First-principles data

At the r2SCAN meta-GGA level, β-Lu<sub>2</sub>Si<sub>2</sub>O<sub>7</sub> (+3% (100) biaxial strain) shows an energy relative to the unstrained cell of 15.87 meV/atom and a mean in-plane stress, positive in tension of 6.746 GPa.
At the DFT (PBEsol) level, RbAsS2 (Cc) (biaxial ε_∥ = +2%, (010) plane) shows a static dielectric constant of 8.
At the HSE06 hybrid DFT level, NiNbMo (Ima2) (remark: doubtful: it includes the strain energy of another functional's geometry) shows a formation energy of 0.0 eV per atom.
According to DFT (PBEsol), Zn<sub>2</sub>Mg<sub>2</sub>SSe<sub>3</sub> (P3m1) (+2% [11-20] uniaxial strain, lateral dimensions fixed) has a calculated smallest direct gap of 1.419 eV.